{"formula": "Sr2PdCuAs4", "sg": "Amm2", "case": "(110) surface, 7.9 Å film", "xc": "r²SCAN", "density of states within about 0.2 eV of the Fermi level [states/eV per atom]": 0.437}
{"formula": "(0 0 1) HfTiN₂ surface", "sg": "I4₁/amd", "case": "thickness t = 8.7 Å", "xc": "HLE17", "remark": "doubtful: the run may have ended in a false, metastable or unconverged electronic or spin state", "density of states within about 0.2 eV of the Fermi level [states/eV per atom]": 0.496}
{"formula": "Ti3Nb2Al2", "sg": "R-3m", "case": "(10-11) surface, 7.6 Å film", "xc": "DFT-LDA", "density of states within about 0.2 eV of the Fermi level [states/eV per atom]": 1.383}
{"formula": "Y4BiTe3", "sg": "I4/mmm", "xc": "DFT-LDA", "density of states within about 0.2 eV of the Fermi level [states/eV per atom]": 0.517}